| Formula | Space group | Case | Method | Remark | Result |
|---|---|---|---|---|---|
| dissociative electron ionisation of an isolated SnF<sub>4</sub>(PH<sub>3</sub>) molecule giving neutral SnF<sub>3</sub>(PH<sub>3</sub>), F⁺ and 2 outgoing electrons | - | - | PBE0-D3(BJ)//ωB97X-D3(BJ) | not checked against measurements | 0 K thermochemical limit for the reaction 21.96 eV |
| two-atom system of uncharged P and Hf in free space | - | lowest electronic state found, relative to the separated-atom limit | scalar-relativistic PBE0 | not checked against measurements; lacks spin-orbit coupling, which matters here | energy relative to the separated atoms at R = 1.5 Å 11.44 eV; energy relative to the separated atoms at R = 1.6 Å 5.877 eV; energy relative to the separated atoms at R = 1.8 Å -0.739 eV; energy relative to the separated atoms at R = 2 Å -3.367 eV |
| the gas-phase reaction InCpMe2 → InCpMe + Me | - | - | ωB97M(2)//PBE0-D3(BJ) | not checked against measurements | bond dissociation enthalpy at 298 K 253.0 kJ/mol |
| Ga1 In1 O4 Zn1 | R3m, #160 | interstitial chromium (Cr<sub>i</sub>) | r2SCAN with HSE06 band edges | a lower state may be missing; a charge may not be stable; the carriers may be the host's own; the guest may have taken a host atom's site; a further charge may be stable | upper limit of the stable charge-state range 5 e |
| gas-phase reaction Si(NMe2)3(dmp) → Si(NMe2)3 + dmp | - | dmp: 3-dimethylaminopropyl | a collision-limit estimate on CCSD(T)//PBE0-D3(BJ) | not checked against measurements | upper-bound log10 k(p→∞) at 200 °C, with k in s⁻¹ -19.6; upper-bound log10 k(p→∞) at 300 °C, with k in s⁻¹ -12.3; upper-bound log10 k(p→∞) at 400 °C, with k in s⁻¹ -7.2 |
| Si<sub>2</sub>N<sub>2</sub>O in non-crystalline form | - | one N2 molecule, energetically preferred site in one glass model, centered 2.62 Å from the nearest atom of the unperturbed network, closest approach N–N at 2.71 Å, guest at rest | r2SCAN+rVV10 | a learned potential made the glass; for the intact gas, which may also react with the glass | net Bader charge on the molecule -0.06 e; intramolecular bond distance 1.112 Å; max. glass-atom displacement 0.11 Å; glass strain energy 0.06 eV |
| reaction NH<sub>2</sub>* → NH* + H* on Ru(0001) precovered with 5.9 NH per nm² | - | 1.02 nm² of surface per periodic cell | RPBE//rev-vdW-DF2 | counts from the reactant's rearranged layer | E<sub>a</sub> of the reverse step, with the products adsorbed apart as the reference 1.37 eV; ΔE<sub>TS</sub> relative to the clean surface (gas-phase reference for both) 0.45 eV |
| am-Ga<sub>2</sub>O<sub>3</sub> | - | O atom (bonded to 3 Ga at 1.86 to 2.02 Å), no defects, quench #4 | r2SCAN with semicore states | such values missed their lab check; a learned potential made the glass | nuclear quadrupole coupling constant C_Q of ¹⁷O 5.87 MHz |
| amorphous indium gallium zinc oxide with an atomic ratio of In:Ga:Zn = 3:1:1 | - | Ga atom (neighbours O at 1.82, 1.84 and 1.94 Å; H at 1.56 Å; nearest metal In at 3.05 Å; 1.56 Å from the defect) at interstitial H (charge -1; as H on metal; nearest metals Ga at 1.6 Å, Ga at 2.1 Å, Ga at 3.1 Å, In at 3.2 Å and In at 3.2 Å) | r²SCAN | such values missed their lab check; a learned potential made the glass; usually not the lowest form at this charge | ⁷¹Ga quadrupolar coupling constant C_Q 24.3 MHz; EFG asymmetry parameter η 0.57 |
| SiH3OC(CH3)(CHC(CH3)(O)) adsorbed on Si-terminated MnP-type RhSi(011) (axes b < a < c) | - | - | rev-vdW-DF2 | a lower, chelated state may have been missed | nearest surface Si distance from adsorbate O 1.70 Å; nearest surface Si distance from adsorbate C 1.98 Å; longest C–C bond in the adsorbed species 1.53 Å; longest C-O bond length in the adsorbate 1.45 Å; oxygen–silicon bond length in the adsorbate 1.66 Å; longest Si-H bond length in the adsorbate 1.54 Å |
| Ba-doped m-ZrO<sub>2</sub> (P21/c), 3.12 cat% Ba, with 1.56% compensating O vacancies | - | on a (001) polar-phase template at +1% epitaxial strain, in its own energetically favored orientation, one Zr<sub>31</sub>BaO<sub>63</sub> quasirandom configuration | HSE06 on r2SCAN+rVV10 geometries | not checked against measurements | computed bandgap energy (counting any defect levels) 5.25 eV |
| Ti(NH)F<sub>4</sub>(ads) → TiF<sub>4</sub>(ads) + NH(ads) on mixed-terminated (N/Ti) TiN(100) | - | - | harmonic transition-state theory on RPBE//rev-vdW-DF2 | the barrier may be too low, as DFT didn't follow the whole path | base-10 logarithm of the forward reaction rate constant in s⁻¹ at 200 °C -10.7; base-10 logarithm of the forward reaction rate constant in s⁻¹ at 300 °C -6.6; base-10 logarithm of the forward reaction rate constant in s⁻¹ at 400 °C -3.7; common logarithm of the rate constant of the back reaction in s⁻¹ per site, at 300 °C and unit coverages 0.3 |